{"formula": "amorphous In-Zn mixed oxide with a molar In-to-Zn ratio of 1:3", "case": "In atom (bonded to 6 O at 2.10 to 2.29 Å), non-defective cell, melt-quench realization 1", "xc": "HSE06 on r²SCAN geometries", "remark": "such values missed their lab check, which had only other elements; a learned potential made the glass", "C_Q(¹¹⁵In) [MHz]": -243}
{"formula": "V_O near the a-Al2O3/a-InGa3Zn2O8 interface", "case": "a-Al2O3 side of interface 1, d = 1.2 Å", "xc": "r²SCAN", "remark": "one site in one model; shallow levels aren't counted; a nearby site is lower; a lower state of another sort isn't counted; includes a wider rearrangement of the stack; a lower structure may be missing", "stable charge state q for any E_F in the a-InGa3Zn2O8 gap [e]": 2}
{"formula": "rutile TiO2 with 1 Zr for Ti in 8 formula units", "case": "(110) film at -2% biaxial strain, space group Imm2, the ideal rutile cell's axes a ≤ b", "xc": "LDA", "remark": "not checked against measurements; for one orientation of the dopants", "a [Å]": 4.568, "unit-cell edge length b [Å]": 4.568, "unit cell parameter c [Å]": 2.901, "volume per formula unit [Å^3]": 30.26, "maximum deviation of the cell angles from 90° [deg]": 1.3}
{"formula": "substitutional Ni on Si sites at the (112)[1-10] symmetric tilt grain boundary of C11b-MoSi2", "case": "solute replacing Si at the GB plane, 0.82 nm² of boundary per solute atom", "xc": "r²SCAN", "remark": "not checked against measurements; the solute relaxes over 1 Å off that site", "energy of the segregated solute minus that of the solute on a substitutional site in bulk MoSi2 [eV]": -1.16}
{"formula": "amorphous oxide with a metal composition of In:Ga:Zn = 1:1:2", "case": "O atom (bonded to 2 In and 2 Zn at 1.88 to 2.17 Å), non-defective cell, melt-quench realization 3", "xc": "LAK on r²SCAN geometries", "remark": "such values missed their lab check; a learned potential made the glass", "¹⁷O quadrupolar coupling constant C_Q [MHz]": -2.08}
{"formula": "AlH2Br adsorbed on W(110)", "xc": "rev-vdW-DF2", "remark": "this method missed its lab check; some starts fell apart, so it may be short-lived", "adsorption energy (negative values indicate binding) [eV]": -3.41, "energy of formation from Al(s), HBr(g) and H2(g) [eV]": -3.58}
{"formula": "the gas-phase reaction Ru(C2H5)Cp(CO) + Si(OH)3(Si(OH)3) → Ru(Si(OH)3)2(C2H5)Cp(CO)", "case": "second reactant: a molecular model of an oxygen vacancy, which is an Si-Si bond; surface modeled: silica", "xc": "transition-state theory with Eckart tunneling on r²SCAN-D4//ωB97X-D3(BJ)", "remark": "not checked against measurements", "base-10 logarithm of the limiting high-pressure rate constant k_∞ in cm³ molecule⁻¹ s⁻¹ at 100 °C": -25.2, "base-10 logarithm of the limiting high-pressure rate constant k_∞ in cm³ molecule⁻¹ s⁻¹ at 200 °C": -23.5, "base-10 logarithm of the limiting high-pressure rate constant k_∞ in cm³ molecule⁻¹ s⁻¹ at 300 °C": -22.5, "base-10 logarithm of the limiting high-pressure rate constant k_∞ in cm³ molecule⁻¹ s⁻¹ at 400 °C": -21.7}
{"formula": "gaseous SnCl2(OEt)⁺", "case": "singlet, cation of: dichloro(ethoxo)tin", "xc": "ωB97X-D3(BJ)", "remark": "the ion is at best metastable", "Sn Hirshfeld charge [e]": 0.92, "minimum Hirshfeld charge on a single Cl atom [e]": 0.01, "highest q_Hirshfeld among the Cl atoms [e]": 0.03, "stockholder (Hirshfeld) charge on the EtO ligand [e]": 0.04}
{"formula": "InGaZnO4 (amorphous)", "case": "In atom (bonded to 6 O; 3.72 Å from the defect) at an O vacancy holding one H (charge +1; as H on metal; the missing O was bonded to 1 In, 1 Ga and 1 Zn; nearest metals Ga at 2.0 Å, Zn at 2.0 Å, In at 2.5 Å, Zn at 3.2 Å and In at 3.4 Å)", "xc": "LAK on r²SCAN geometries", "remark": "such values missed their lab check, which had only other elements; a learned potential made the glass", "C_Q(¹¹⁵In) [MHz]": 153}
{"formula": "amorphous SiO2 with 4.1 OH per nm²", "case": "reaction O-H* + MoCl5 → O-MoCl4* + HCl at a full inhibitor layer of 2,2,6,6-tetramethyl-3,5-heptanedione (enol) (bound by Hthd + OH* → C11H19O2* + H2O; 1.4 per nm²), less one molecule per cell,, 1.45 nm² cell, gas at 10 Pa", "xc": "transition-state theory on HSE06-D3(BJ)//r²SCAN+rVV10", "remark": "not checked against measurements; from a constrained structure, not a true saddle; one patch of a glass that a learned potential made; the products lie above the transition state; the slab has a lower form; with estimated vibrations", "log10 of the net rate per site in s⁻¹ at 250 °C, ignoring competing reactions": 4.1, "log10 of the net rate per site in s⁻¹ at 400 °C, ignoring competing reactions": 4.0, "log10 of the net rate per site in s⁻¹ at 550 °C, ignoring competing reactions": 3.6}
{"formula": "Te-substituted Pca2₁ ZrO2, 3.12% of cation sites", "case": "0 GPa, one Zr31TeO64 quasirandom supercell, spatially uniform +P to −P switching, tetragonal pathway", "xc": "HSE06 on r²SCAN+rVV10 geometries", "calculated band-gap energy (at the transition state) [eV]": 4.5}
{"formula": "SiCl3 adsorbed on Cu(111)", "xc": "rev-vdW-DF2", "shortest Si–Cu bond length between adsorbate and surface [Å]": 2.25, "shortest Cl–Cu bond length between adsorbate and surface [Å]": 2.64, "max. Cl-Si bond length (adsorbate) [Å]": 2.15}
{"formula": "gas-phase reaction Zr(NEt2)(OMe)3 → Zr(NEt2)(OMe)2 + OMe", "xc": "CCSD(T)//PBE0-D3(BJ)", "remark": "not checked against measurements", "bond dissociation enthalpy at 298 K [kJ mol⁻¹]": 472.6}
{"formula": "amorphous Ta2O5", "case": "one N2 molecule, at one cell's bottleneck, in a ring of 5 Ta and 5 O atoms, centred 1.31 Å from the nearest atom of the undisturbed glass, closest contact N to O 2.41 Å", "xc": "r²SCAN+rVV10", "remark": "not checked against measurements; a learned potential made the glass; bonds of the glass change", "gas permeation barrier, taken as the maximum insertion energy along the easiest path through the glass with respect to the free gas [eV]": 3.33, "migration barrier from the lowest-energy site to the highest saddle point on the most favorable path through the glass [eV]": 3.70, "zero-point contribution to the permeation barrier [eV]": 0.07}
{"formula": "asymmetric 68° grain boundary (6 1 -13)/(-6 5 -7) in D022 Al3Ti", "xc": "RPBE", "remark": "not checked against measurements", "grain boundary energy (γ_gb) [J m⁻²]": 1.24}
{"formula": "tetragonal Mg2 Rh1", "sg": "I4/mmm, no. 139", "xc": "r²SCAN + Boltzmann transport", "remark": "this method missed its lab check", "a-axis phonon-limited resistivity at 295 K [μΩ·cm]": 6.76, "phonon-limited electrical resistivity along c at 295 K [μΩ·cm]": 4.78, "average electrical resistivity over crystal directions at 295 K, phonon scattering only [μΩ·cm]": 5.94}
{"formula": "Si in place of one Ti atom 4.5 Å below the Ti(0001) surface", "xc": "rev-vdW-DF2", "remark": "this method missed its lab check on pure metals; magnetic, but relaxed without spin", "substitution energy E_sub (Si on the Ti site, elemental solid reference states) [eV]": -1.75}
{"formula": "MoI2⁻ + O dissociation channel of electron attachment to an isolated MoOI2 molecule", "xc": "PBE0-D3(BJ)//ωB97X-D3(BJ)", "remark": "not checked against measurements", "0 K thermochemical threshold energy [eV]": 3.51}
{"formula": "interstitial H in amorphous In-Ga-Zn oxide (In:Ga:Zn = 1:2:1)", "case": "mean over samples", "xc": "r²SCAN + transition-state theory", "remark": "a learned potential made the glass; the activation energy is too high, to judge by measurements", "log10 D_eff [cm²/s] (T = 100 °C, E_F = CBM, trapping at q = -1)": -19.0, "log10 D_eff [cm²/s] (T = 200 °C, E_F = CBM, trapping at q = -1)": -15.3, "log10 D_eff [cm²/s] (T = 300 °C, E_F = CBM, trapping at q = -1)": -12.9, "log10 D_eff [cm²/s] (T = 400 °C, E_F = CBM, trapping at q = -1)": -11.2}
{"formula": "Ti(NH2)(HI)I* dissociation into Ti(NH2)I* and HI* on the N/Ti-terminated TiN(100) surface", "xc": "harmonic transition-state theory on RPBE//rev-vdW-DF2", "log10(k_f/s⁻¹) at 200 °C": 11.2, "log10(k_f/s⁻¹) at 300 °C": 11.6, "log10(k_f/s⁻¹) at 400 °C": 11.7, "300 °C reverse rate constant per site at unit coverages, log10(k/s⁻¹)": 12.9}
{"formula": "perovskite polymorph of KTaO3", "case": "(001) epilayer, biaxial strain -1%, SG P4mm, pseudocubic a ≤ b, single domain, T = 0 K, const. strain", "xc": "GGA-PBEsol", "remark": "the same calculation in r2SCAN+rVV10 missed its lab check; functionals disagree on how polar it is; seems to include a switch that may be irreversible; the cell is polar, so this may be a frozen ferroelectric's response; r2SCAN+rVV10 missed a lab check of how strain shifts anatase's soft mode; the soft mode is very sensitive to the pseudopotentials", "electric-field-induced polarisation at 1 MV/cm along the softer of the two film-normal directions [μC/cm²]": 35.82, "capacitive energy density at 1 MV/cm (E ⊥ film plane, softer bias direction) [J/cm³]": 2.41}
{"formula": "Ru", "sg": "Fm-3m", "case": "Hf on Ru's site at the intrinsic stacking fault on (111), relative to its site in the bulk", "xc": "PBEsol on rescaled r²SCAN geometries (VASP)", "remark": "not checked against measurements", "site energy ΔE in a hexagonal (ABA) stacking environment, 1.1 Å from the central plane of the planar defect [eV]": 0.450, "E_site at d = 3.2 Å from the fault center (cubic layer) [eV]": 0.078, "E_site at d = 5.4 Å from the fault center (cubic layer) [eV]": -0.089}
{"formula": "the gas-phase dissociation TiCl3I⁺ → TiCl2I⁺ + Cl", "xc": "ωB97M-V//ωB97X-D3(BJ)", "remark": "not checked against measurements", "reaction energy for dissociation at 0 K [eV]": 2.90}
{"formula": "V_O in amorphous In-Ga-Zn-O (In:Ga:Zn = 1:3:6 at. ratio)", "case": "O coordination 2 Ga + 1 Zn, mean of 4 sites, Fermi level at E_C, versus ½O2", "xc": "HSE", "remark": "a learned potential made the glass; not checked against measurements", "defect formation energy E^f[X^q] for q = +2 [eV]": 3.96}